First-principles data

Calculations on the aqueous conversion of [CuF(H2O)2] (T-shaped, singlet) to [CuF(H2O)] (linear, singlet) (any H2O consumed or released counted as liquid water) with r2SCAN-D4/SMD//B3LYP-D4 with no outer waters (remark: not checked against measurements) yield a ΔG⦵ at 25 °C of -3.2 kJ/mol.
With r2SCAN+rVV10//rev-vdW-DF2, we obtain for CH$_{3}$CH* → CH$_{3}$* + CH* on Rh(111) (remark: the same calculation in rev-vdW-DF2 missed its lab check; the slab's lower magnetic state isn't used) a transition-state energy relative to the adsorbed reactant of 0.92 eV.
With harmonic transition-state theory on r2SCAN+rVV10//rev-vdW-DF2, we obtain for the reaction SiHBr* → SiBr* + H* on Si-terminated TaSi2(10-12) (remark: the same calculation in rev-vdW-DF2 missed its lab check on barriers) a log10 of the reverse rate constant in s⁻¹ at 300 °C, per site at unit coverages of 10.1.
With ωB97M-V//ωB97X-D3(BJ), we obtain for the gas-phase dissociative electron attachment e⁻ + MoOCl4 → MoCl4⁻ + O (remark: not checked against measurements; unsure, as CCSD(T) disagrees) a 0 K thermochemical threshold energy of 1.41 eV.
Calculations on CCHC on the (111) surface of nickel with r2SCAN+rVV10//rev-vdW-DF2 (remark: the same calculation in rev-vdW-DF2 missed its lab check) yield an E$_{form}$ using CH$_{4}$ gas and H$_{2}$ gas as references of 4.84 eV.
With r2SCAN+rVV10, we obtain for Pca2₁ Hf$_{0.5}$Zr$_{0.5}$O$_{2}$ with 18.8% In on cation sites, compensated by vacancies on 4.69% of O sites (fully relaxed at zero stress, one Hf$_{13}$Zr$_{13}$In$_{6}$O$_{61}$ special quasirandom structure, uniform switching path that exchanges the polar and spacer layers) (remark: this method missed its lab check; the polar phase is strongly distorted; a more distorted form of the stress-free polar phase is lower; real films switch at far lower fields) an E$_{c}$ (intrinsic, max. path slope, forward) of 10.7 MV/cm and an intrinsic switching field from the maximum slope of the energy path, backward of 8.1 MV/cm.
With hybrid DFT (HSE06), we obtain for a Zr interstitial (Zr$_{i}$) in monoclinic ZrO$_{2}$ (charge -1, spin 1/2, about C1 symmetry, nucleus: O with 4 Zr at 2.10 to 2.30 Å, 2.21 Å from the atom with the most spin) a net p-electron spin within the atom's projector augmented-wave sphere of 0.013 electrons.
Calculations on a vacancy of Ge next to interstitial H in diamond-cubic Ge (Fd-3m) (at the measured lattice, charge -3, C3v symmetry, local vibrational mode: the highest of 2, mainly a stretch of Ge-H) with RPBE (remark: the cell may be too small) yield a harmonic vibrational frequency (64-site supercell, single k-point) of 1855 1/cm.
With r2SCAN ΔSCF, we obtain for a complex of an interstitial F atom and Al replacing Zn (F$_{i}$–Al$_{Zn}$) in InGaZnO$_{4}$ (P2/m) (Ga and Zn ordered in rows, charge 0, atom: Al with 5 O at 1.79 to 2.15 Å and 1 F at 1.83 Å, part of the defect) (remark: such values missed their lab check, which had only other elements) an Al 2p binding energy minus that of aluminum substituting for gallium in charge state 0 of -0.13 eV, an initial-state Al 2p binding-energy shift with respect to the Al_Ga defect with charge 0 of -0.19 eV and a final-state screening term in ΔE$_{B}$(Al 2p) relative to Al_Ga(q = 0) of 0.06 eV.
Calculations on the reaction PhNMe2 → C8H10N* + H* (by C-H scission; PhNMe2 = N,N-dimethylaniline) on clean W(110) (1.13 nm² supercell) with r2SCAN+rVV10 yield a d$_{TS}$(C–H) of the bond cleaved in the reaction of 1.44 Å, a TS imaginary frequency (lower bound) of 1092 1/cm and a zero-point energy of the transition state less that of the separated reactants of -0.26 eV.
Calculations on gaseous HfF2(OH) (name: difluoro(hydroxo)hafnium) with binary-encounter-Bethe (BEB) theory on Hartree-Fock orbitals with an ωB97M-V threshold (remark: not checked against measurements; Hartree-Fock's electronic state may differ from DFT's) yield a Maxwellian EII rate coefficient at kT_e = 2 eV of 3.4e-16 m³/s, a Maxwellian EII rate coefficient at kT_e = 3 eV of 1.8e-15 m³/s, a Maxwellian EII rate coefficient at kT_e = 5 eV of 9.2e-15 m³/s and a Maxwellian EII rate coefficient at kT_e = 10 eV of 4.4e-14 m³/s.
With optB88-vdW on rev-vdW-DF2 geometries, we obtain for an ordered monolayer of the thiol C4H10S (R-SH → RS* + H*, R = butyl, H* on a surface anion) on clean monoclinic HfO$_{2}$(-111) (remark: not checked against measurements; a small difference, which magnifies errors; at one density or more, protons moved, so the layer isn't quite the equation's product) a reaction energy ΔE$_{r}$ per molecule inserted into the monolayer (from 2.29 to 4.58 molecules/nm², negative if downhill) of -1.2 eV.
Calculations on an O atom (in C8H8O2Ru; bonded to C, and to Ru of the surface; one of 2 alike) of reacted tricarbonyl(1,3-cyclohexadiene)ruthenium (split into C8H8O2Ru (on Ru) and CO (on Ru)) on bare Ru(0001) (coverage 0.99 per nm²) with PBEsol ΔSCF on r2SCAN+rVV10 geometries (remark: not checked against measurements; other products may be lower) yield a core-level O 1s binding-energy shift (relative to O bonded to C in gaseous Ru(chd)(CO)3, after adding the adsorbate-free surface's work function) of -3.16 eV.
With ωB97X-D3(BJ), we obtain for the gas-phase protolysis B(CH3)3 + HCOOH → B(CH3)2(OCHO) + CH4 a new B–O bond length in the first product of 1.40 Å, a Mayer bond order of the new B-O bond in the first product of 1.18, a Hirshfeld atomic charge of boron in product 1 of 0.25 e, a length of the newly formed H–C bond in the second product of 1.10 Å and a second-product Mayer bond order for the newly created H–C bond of 1.00.
With PBEsol ΔSCF on r2SCAN+rVV10 geometries, we obtain for a Si atom (in C2H7Si; bonded to H and 2 C, and to O of the surface) of the adsorbed product of the step O-SiMe2(NMe2)* → O-SiHMe2* + MeN=CH2 (earlier: SiMe2(NMe2)2 binds at O-H and loses NMe2 as HNMe2) on silanol-terminated SiO$_{2}$ (α-cristobalite, (101) face) with 4.9 single ≡Si–OH sites per nm² (coverage = 0.61/nm2) (remark: its lab check passed, but had no case like this; the product may have lower forms) a Si 2p3/2 BE (vs. E$_{vac}$ of the adsorbate-free surface, one-point calibration to experiment) of 106.73 eV and a Si 2p3/2 relative binding energy (substrate line set to zero) of -1.67 eV.
Calculations on Ru$_{2}$Si (Pnma) (0.2 at.% Ru-rich) with RPBE + dilute-defect thermodynamics (remark: the same calculation in r2SCAN missed its lab check on diffusion in compounds) yield an effective activation energy of Ru vacancy diffusion along the c axis at 300 °C (formation + migration) of 3.38 eV, an effective activation energy of Si vacancy diffusion along the c axis at 300 °C (formation + migration) of 4.04 eV and a Q$_{eff}$ (Ru interstitial, ∥ c, 300 °C), formation plus migration of 3.96 eV.
With DFT (r2SCAN), we obtain for an O atom (bonded to 3 Ga; 2.59 Å from the defect) at an O vacancy (charge +2; the missing O was bonded to 3 Ga; nearest metals Ga at 2.3 Å, Ga at 2.4 Å, Ga at 2.7 Å, Ga at 3.0 Å and Ga at 3.3 Å) in amorphous Ga2O3 (remark: such values missed their lab check; a learned potential made the glass) a ¹⁷O C_Q of 5.24 MHz and an EFG tensor asymmetry of 0.52.
With PBEsol + Landauer transport, we obtain for a twin boundary on the (301) plane of MnP-type NiSi (remark: the same calculation in r2SCAN missed its lab check on pure metals' clean boundaries) a resistance–area product (RA) of 1.19 fΩ m², a mean electron reflectivity of 44.0 % and an area-normalized Landauer conductance of 0.3691 ×10¹⁵ S/m².
With ωB97M-V without VV10//ωB97X-D3(BJ), we obtain for gaseous ZnO (name: zinc monoxide) (remark: not checked against measurements; spin-contaminated) a static electronic polarizability (α$_{xx}$ + α$_{yy}$ + α$_{zz}$)/3 of 6.63 Å^3.
Calculations on Ti interstitial in a-W$_{36}$Si$_{14}$N$_{50}$ (initial guess: largest voids, structure relaxed, mean across sites) with DFT (r2SCAN) (remark: a learned potential made the glass) yield a Bader charge of Ti at the saddle point of the lowest-barrier hop of 1.77 e, a V$_{B}$(Ti) at the TS of the lowest-E$_{a}$ hop of 9.9 Å^3, a Ti magmom at the transition state of the easiest hop of 0.0 Bohr magnetons and a d$_{min}$(Ti–X), X = any atom, at the lowest-energy-barrier saddle point of 1.96 Å.
Calculations on an O atom (bonded to 1 Si at 1.58 Å and 1 In at 1.98 Å with an angle of 141°; 0.2 Å into the amorphous InGaZnO4 from the interface) in a stack of model 2 of the amorphous SiO$_{2}$/amorphous InGaZnO$_{4}$ heterostructure with r2SCAN ΔSCF on HSE06 geometries (remark: atoms' shifts narrowly missed their lab check; one small model of the interface) yield an O 1s CLS vs. mean BE inside a-InGaZnO$_{4}$ of 0.41 eV.
Calculations on the anation of aqueous [Zn(H$_{2}$O)$_{6}$]²⁺ by F⁻ yielding [ZnF(H$_{2}$O)$_{5}$]⁺ + H$_{2}$O with r2SCAN-D4/SMD//B3LYP-D4 with no outer waters (remark: the same calculation in ωB97M-V/SMD missed its lab check; the method's mean absolute error on like measurements is 8.8 log units) yield a log10 of the stability constant at 25 °C of 14.2.
Calculations on an O atom (bonded to 3 In and 1 Zn; 3.45 Å from the defect) at interstitial H (charge -1; as a hydroxyl; nearest metals Zn at 2.5 Å, Zn at 2.6 Å, In at 2.6 Å, In at 2.6 Å and In at 2.8 Å) in amorphous InZnO_x (In/Zn = 2/1) with HSE06 on r2SCAN geometries (remark: such values missed their lab check; a learned potential made the glass; it may ionize in a larger cell; metals trap two of the electrons, and in HSE06 such forms are almost never as stable as charge +1; includes a lasting rearrangement of the glass) yield a ¹⁷O C_Q of 2.54 MHz.
With PBEsol on HSE06 geometries, we obtain for an interstitial Fe atom (Fe$_{i}$) in wurtzite GaN (P6$_{3}$mc) (charge +2, spin 2, about Cs symmetry, nucleus: N with 1 Fe at 1.93 Å and 4 Ga at 1.99 to 2.20 Å, 1.93 Å from the atom with the most spin) an isotropic ¹⁴N hfcc of 4.01 MHz, a nitrogen-14 anisotropic hyperfine parameter (A∥ − a)/2 of 0.26 MHz, a ¹⁴N nuclear quadrupole coupling constant of -0.23 MHz and a Voronoi spin population of the atom of 0.234 electrons.
With r2SCAN on HSE06 geometries, we obtain for a P interstitial (P$_{i}$) in ZB InP (charge +2, spin 1/2, about C3v symmetry, nucleus: P with 3 P at 2.34 Å and 3 In at 2.91 Å, part of the defect and with the most spin) (remark: this charge is never the stable one; the isotropic part lacks core polarization) an isotropic hfcc a(³¹P) of 536 MHz and a dipolar ³¹P hyperfine coupling T (A∥ = A$_{iso}$ + 2T) of 177 MHz.
With HSE06 (relaxed in HSE06), we obtain for an H-occupied O vacancy in amorphous In-Ga oxide with In:Ga = 1:2 (site-averaged, E$_{F}$ at the CBM, relative to ½O$_{2}$ and ½H$_{2}$) (remark: a learned potential made the glass; not checked against measurements) an energy of formation for charge state +1 of 3.46 eV.
With r2SCAN+rVV10//rev-vdW-DF2, we obtain for the reaction SiHF3* → SiF3* + H* on Mo(111) (remark: the same calculation in rev-vdW-DF2 missed its lab check; it probably has a faster way to split; no saddle was found on the path) an energy barrier of the proposed pathway from the adsorbed reactant of 0.12 eV and an apparent activation energy along the proposed path, relative to the reactant in the gas phase of -0.38 eV.
With a mean-field microkinetic model on r2SCAN+rVV10//rev-vdW-DF2 (worse than guessing on published processes), we obtain for thermal ALD of MoSi2 on Si-terminated tetragonal MoSi2(112) from MoCl5, then SiH4 (doses: 10 Pa for 2 s then 100 Pa for 10 s, with 5 s purges) (remark: this model missed its lab check; some by-products' volatility is assumed; saturation is unsure, as dense layers rebuild the surface; no growth of MoSi2, with solid MoCl3 favoured; that may be false, as this functional puts deposition too far uphill; not yet steady) a net areal density of Mo atoms added per cycle at 100 °C of 0.00 atoms/nm² and a net areal density of Si atoms added per cycle at 100 °C of -0.0067 atoms/nm².
Calculations on Nb$_{7}$B$_{6}$C$_{3}$ (Cmmm) (at the r2SCAN equilibrium geometry, lattice constants ordered a < c < b) with DFT (PBEsol) yield a G/A (ballistic) across (111) of 0.365 ×10¹⁵ S/m².
With DFT (r2SCAN), we obtain for a Zn atom (bonded to 4 O; 3.39 Å from the defect) at interstitial H (charge +1; as a hydroxyl; nearest metals Zn at 2.5 Å, Zn at 2.5 Å, Zn at 2.6 Å, Zn at 2.7 Å and Zn at 2.8 Å) in amorphous In-Zn oxide (In:Zn = 1:5) (remark: such values missed their lab check; a learned potential made the glass; includes a lasting rearrangement of the glass) a zinc-67 quadrupolar coupling C_Q of -16.2 MHz and an EFG tensor asymmetry of 0.82.
With DFT (PBEsol), we obtain for Y,Sc-codoped polar orthorhombic (Pca2_1) Hf$_{0.5}$Zr$_{0.5}$O$_{2}$ with Y on 3.12% and Sc on 3.12% of the cation sites and compensating vacancies on 1.56% of the O sites (fully relaxed (zero stress), one Hf$_{15}$Zr$_{15}$YScO$_{63}$ SQS realization, single ferroelectric domain, Voigt axes 1 ∥ long lattice vector and 3 ∥ P counted from fluorite) (remark: not checked against measurements) a piezoelectric strain constant d$_{33}$ of -2.1 pm/V, a piezoelectric strain constant d$_{31}$ of -1.9 pm/V, a piezoelectric strain constant d$_{32}$ of -2.3 pm/V, a piezoelectric strain constant d$_{15}$ of -2.4 pm/V, a piezoelectric strain constant d$_{24}$ of 8.9 pm/V and an effective piezoelectric coefficient d33,f of a clamped film along c of -3.44 pm/V.
Calculations on an extra La atom in hydrogenated amorphous silicon carbonitride (SiCN:H) with 39% H (Fermi level at mid-gap) with DFT (r2SCAN) (remark: not checked against measurements; the glass is a bond-switching model) yield a q of the most stable charge state of 1 e.